First-principles data

* gas-phase reaction AlH2(MeCp) → AlH3 + cyclo[C(CH2)CHCHCHCH]: rev-vdW-DF2//PBE0-D3(BJ) (remark: the same calculation in ωB97M-V missed its lab check on main-group barriers; the saddle lies below the separated products; a bond opens before this saddle, over an unknown barrier) activation enthalpy at 298 K (one step) 161.0 kJ/mol